| formula | case | theory | remark | shortest Si–I bond length [angstrom] | longest Si–I bond length [angstrom] | Si–O(surf) bond length [angstrom] | perpendicular height above the outermost heavy atom of the adsorbate-free substrate [angstrom] |
|---|---|---|---|---|---|---|---|
| amorphous HfO2 surface at a coverage of 6.7 OH per nm² | Si atom (bonded to 4 I, and to 2 O of the surface) of intact adsorbed SiI4, 0.84 nm⁻² coverage | r2SCAN+rVV10 | one small patch, and a learned potential made the glass; at best metastable, as a reacted form is lower | 2.59 | 2.79 | 1.78 | 0.3 |